First-principles data

Calculations on the complex formed by Mg replacing Si and interstitial H in β-Si$_3$N$_4$ (net magnetization 1 μB (q = 0), 0 μB (q = -1), metastable geometry for q = 0) with r2SCAN + one-dimensional multiphonon theory with HSE06 coupling (remark: depends on the cell's size; near or past the s-wave limit, so it only shows fast capture; such values missed their lab check badly, and real capture can be far faster) yield a hole capture cross section by direct multiphonon emission at room temperature for the defect in charge state -1 of 5e-13 cm². Calculations on the complex formed by a substitutional C atom and a substitutional C atom in Si (net magnetization 0 μB (q = 0), 1 μB (q = -1)) with r2SCAN + one-dimensional multiphonon theory with HSE06 coupling (remark: the spin is unsure; may be a broken-symmetry spin state; the pair isn't bound at some charges; from an extrapolated curve; other routes probably dominate; such values missed their lab check badly, and real capture can be far faster) yield a hole capture cross section by direct multiphonon emission at room temperature for the defect in charge state -1 of 1.4e-16 cm². Calculations on Ti replacing B in cubic BAs (space group F$\bar{4}$3m) (net magnetization 0 μB (q = +1), 1 μB (q = 0), metastable geometry for q = +1) with r2SCAN + one-dimensional multiphonon theory with HSE06 coupling (remark: other routes probably dominate; such values missed their lab check badly, and real capture can be far faster) yield a hole capture cross section by direct multiphonon emission at room temperature for the defect in charge state 0 of 2.4e-22 cm². Calculations on Fe replacing Ti in rutile TiO$_2$ (net magnetization 3 μB (q = +1), 4 μB (q = 0)) with r2SCAN + one-dimensional multiphonon theory with HSE06 coupling (remark: one charge is never the lowest (negative U); the spin is unsure; depends on the cell's size; other routes probably dominate; such values missed their lab check badly, and real capture can be far faster) yield a σ$_n$(T = 300 K) for direct multiphonon capture of an electron at a defect of charge +1 of 1.6e-18 cm². Calculations on S on C's site next to interstitial C in 4H-SiC (space group P63mc) (on the hexagonal site of C, net spin 1 μB at charge +1 and 0 μB at charge 0, in a metastable form at charge 0) with HSE06 + one-dimensional multiphonon theory (remark: other routes probably dominate; depends on where the coupling is taken; such values missed their lab check badly, and real capture can be far faster) yield a σ$_n$(T = 300 K) for direct multiphonon capture of an electron at a defect of charge +1 of 6e-19 cm², a σ$_n$(T = 150 K) for direct multiphonon capture of an electron at a defect of charge +1 of 7.2e-19 cm², a σ$_n$(T = 450 K) for direct multiphonon capture of an electron at a defect of charge +1 of 7.7e-19 cm², a C$_n$ (300 K, direct multiphonon capture, defect charge q = +1 before capture) of 1.2e-11 cm³/s and a thermal activation energy of σ$_n$ near 300 K, electron capture at q = +1 of 0.01 eV. With DD-r2SCAN + one-dimensional multiphonon theory with HSE06 coupling, we obtain for Ge on Y's site in cubic Y2O3 (space group Ia-3) (on the Y site with 6 O neighbours at a mean 2.28 Å, net spin 1 μB at charge -2 and 0 μB at charge -3) (remark: such values missed their lab check badly, and real capture can be far faster) a σ$_n$(T = 300 K) for direct multiphonon capture of an electron at a defect of charge -2 of 9.8e-20 cm². Calculations on C replacing O in HfZrO$_4$ (space group Pc) (at an O site coordinated by 2 Hf and 2 Zr (mean distance 2.19 Å), magnetic moment 1 μB in charge state -1 and 0 μB in charge state -2) with HSE06 + one-dimensional multiphonon theory (remark: one charge is never the lowest (negative U); the host also self-traps holes; from an extrapolated curve; other routes probably dominate; such values missed their lab check badly, and real capture can be far faster) yield a hole capture cross section by direct multiphonon emission at room temperature for the defect in charge state -2 of 3.3e-23 cm², a hole capture cross section by direct multiphonon emission at 150 K for the defect in charge state -2 of 3e-24 cm², a hole capture cross section by direct multiphonon emission at 450 K for the defect in charge state -2 of 5.2e-22 cm², a hole capture coefficient C$_p$ at room temperature by direct multiphonon capture, initial charge state -2 of 2.5e-16 cm³/s and an activation energy of the hole capture cross section near 300 K for charge state -2 of 0.15 eV. With r2SCAN + one-dimensional multiphonon theory with HSE06 coupling, we obtain for Ca on Ga's site next to Mn on Ga's site in wurtzite GaN (space group P63mc) (net spin 3 μB at charge 0 and 4 μB at charge -1) (remark: such values missed their lab check badly, and real capture can be far faster) a σ$_n$(T = 300 K) for direct multiphonon capture of an electron at a defect of charge 0 of 2.3e-17 cm². Calculations on Re on Ga's site in beta-Ga2O3 (space group C2/m) (on the Ga site with 6 O neighbours at a mean 2.00 Å, net spin 1 μB at charge +3 and 2 μB at charge +2) with r2SCAN + one-dimensional multiphonon theory with HSE06 coupling (remark: from an extrapolated curve; other routes probably dominate; such values missed their lab check badly, and real capture can be far faster) yield a σ$_n$(T = 300 K) for direct multiphonon capture of an electron at a defect of charge +3 of 5.2e-23 cm². Calculations on Si replacing Al in θ-Al$_2$O$_3$ (space group C2/m) (at the Al site with 4 O neighbors (average distance 1.77 Å), spin moment 1 μB in the 0 charge state and 0 μB in the -1 charge state) with DD-r2SCAN + one-dimensional multiphonon theory with HSE06 coupling (remark: one charge is never the lowest (negative U); a lower electronic state was found; such values missed their lab check badly, and real capture can be far faster) yield a σ$_n$(T = 300 K) for direct multiphonon capture of an electron at a defect of charge 0 of 2.2e-14 cm². With HISS + one-dimensional multiphonon theory with HSE06 coupling, we obtain for Se on O's site in monoclinic ZrO2 (space group P21/c) (on the O site with 4 Zr neighbours at a mean 2.21 Å, net spin 1 μB at charge +5 and 0 μB at charge +4) (remark: it has rearranged away from the named sites; one charge is never the lowest (negative U); an unsure charge correction; the host also self-traps holes; the repulsion is overstated; such values missed their lab check badly, and real capture can be far faster) a hole capture cross section by direct multiphonon emission at room temperature for the defect in charge state +4 of 3e-23 cm². With r2SCAN + one-dimensional multiphonon theory with HSE06 coupling, we obtain for the complex formed by W replacing Hf and interstitial H in monoclinic HfO$_2$ (space group P2$_1$/c) (net magnetization 2 μB (q = -1), 1 μB (q = -2), metastable geometry for q = -1) (remark: such values missed their lab check badly, and real capture can be far faster) a σ$_n$(T = 300 K) for direct multiphonon capture of an electron at a defect of charge -1 of 2.7e-20 cm². Calculations on Ga on Zn's site next to a vacancy of Zn in InGaZnO4 (space group P2/m) (with its cations ordered, net spin 1 μB at charge +2 and 0 μB at charge +1) with r2SCAN + one-dimensional multiphonon theory with HSE06 coupling (remark: one charge is never the lowest (negative U); from an extrapolated curve; other routes probably dominate; such values missed their lab check badly, and real capture can be far faster) yield a σ$_n$(T = 300 K) for direct multiphonon capture of an electron at a defect of charge +2 of 6.6e-15 cm². With HSE06 + one-dimensional multiphonon theory, we obtain for As on Ga's site next to a vacancy of Ga in zinc-blende GaAs (space group F-43m) (net spin 1 μB at charge 0 and 0 μB at charge -1) (remark: from an extrapolated curve; other routes probably dominate; such values missed their lab check badly, and real capture can be far faster) a σ$_n$(T = 300 K) for direct multiphonon capture of an electron at a defect of charge 0 of 2.1e-23 cm², a σ$_n$(T = 450 K) for direct multiphonon capture of an electron at a defect of charge 0 of 2.2e-21 cm², a C$_n$ (300 K, direct multiphonon capture, defect charge q = 0 before capture) of 1e-15 cm³/s and a thermal activation energy of σ$_n$ near 300 K, electron capture at q = 0 of 0.33 eV. With HISS + one-dimensional multiphonon theory with HSE06 coupling, we obtain for the complex formed by N replacing O and interstitial H in ZnO (net magnetization 1 μB (q = +1), 0 μB (q = 0), metastable geometry for q = 0) (remark: the carrier changes its orbital on the way; one vibration describes it poorly; other routes probably dominate; such values missed their lab check badly, and real capture can be far faster) a σ$_n$(T = 300 K) for direct multiphonon capture of an electron at a defect of charge +1 of 1e-23 cm². Calculations on Ti on Zn's site in zinc-blende ZnSe (space group F-43m) (net spin 0 μB at charge +2 and 1 μB at charge +1) with r2SCAN + one-dimensional multiphonon theory with HSE06 coupling (remark: other routes probably dominate; such values missed their lab check badly, and real capture can be far faster) yield a hole capture cross section by direct multiphonon emission at room temperature for the defect in charge state +1 of 7.5e-22 cm². With HISS + one-dimensional multiphonon theory with HSE06 coupling, we obtain for the complex formed by F replacing O and an In vacancy in bixbyite In$_2$O$_3$ (at the In site with 6 O neighbors (average distance 2.19 Å), spin moment 1 μB in the -1 charge state and 0 μB in the -2 charge state) (remark: one charge is never the lowest (negative U); other routes probably dominate; such values missed their lab check badly, and real capture can be far faster) a σ$_n$(T = 300 K) for direct multiphonon capture of an electron at a defect of charge -1 of 1.3e-18 cm². Calculations on As on Ge's site next to C on Ge's site in diamond-cubic Ge (space group Fd-3m) (net spin 0 μB at charge +1 and 1 μB at charge 0) with DD-r2SCAN + one-dimensional multiphonon theory with HSE06 coupling (remark: a lower electronic state was found; the pair isn't bound at some charges; one vibration describes it poorly; other routes probably dominate; such values missed their lab check badly, and real capture can be far faster) yield a hole capture cross section by direct multiphonon emission at room temperature for the defect in charge state 0 of 2.4e-20 cm². With HISS + one-dimensional multiphonon theory with HSE06 coupling, we obtain for Os replacing Ge in rutile GeO$_2$ (space group P4$_2$/mnm) (net magnetization 3 μB (q = +1), 2 μB (q = 0)) (remark: the spin is unsure; other routes probably dominate; such values missed their lab check badly, and real capture can be far faster) a σ$_n$(T = 300 K) for direct multiphonon capture of an electron at a defect of charge +1 of 4.3e-24 cm². Calculations on the complex formed by Ga replacing Al and a N vacancy in AlN (net magnetization 0 μB (q = -1), 1 μB (q = -2), metastable geometry for q = -1) with HISS + one-dimensional multiphonon theory with HSE06 coupling (remark: a lower electronic state was found; the carrier changes its orbital on the way; from an extrapolated curve; other routes probably dominate; such values missed their lab check badly, and real capture can be far faster) yield a σ$_n$(T = 300 K) for direct multiphonon capture of an electron at a defect of charge -1 of 2.6e-19 cm². With r2SCAN + one-dimensional multiphonon theory with HSE06 coupling, we obtain for Cr replacing Ti in tetragonal SrTiO$_3$ (net magnetization 2 μB (q = 0), 3 μB (q = -1)) (remark: the carrier changes its orbital on the way; depends on the cell's size; may include a distortion of the host itself; from an extrapolated curve; other routes probably dominate; such values missed their lab check badly, and real capture can be far faster) a hole capture cross section by direct multiphonon emission at room temperature for the defect in charge state -1 of 1.7e-15 cm². Calculations on Tc on Si's site in α-quartz SiO2 (space group P3221) (net spin 3 μB at charge 0 and 4 μB at charge -1) with r2SCAN + one-dimensional multiphonon theory with HSE06 coupling (remark: from an extrapolated curve; other routes probably dominate; such values missed their lab check badly, and real capture can be far faster) yield a hole capture cross section by direct multiphonon emission at room temperature for the defect in charge state -1 of 1.7e-23 cm². Calculations on C replacing La in hexagonal La$_2$O$_3$ (space group P$\bar{3}$m1) (net magnetization 1 μB (q = -2), 2 μB (q = -3), metastable geometry for q = -2) with r2SCAN + one-dimensional multiphonon theory with HSE06 coupling (remark: one charge is never the lowest (negative U); the same atoms are lower as another defect; the carrier changes its orbital on the way; such values missed their lab check badly, and real capture can be far faster) yield a σ$_n$(T = 300 K) for direct multiphonon capture of an electron at a defect of charge -2 of 1e-17 cm². With HISS + one-dimensional multiphonon theory with HSE06 coupling, we obtain for Ru replacing Sn in rutile SnO$_2$ (net magnetization 3 μB (q = +1), 2 μB (q = 0)) (remark: other routes probably dominate; such values missed their lab check badly, and real capture can be far faster) a σ$_n$(T = 300 K) for direct multiphonon capture of an electron at a defect of charge +1 of 4.2e-22 cm².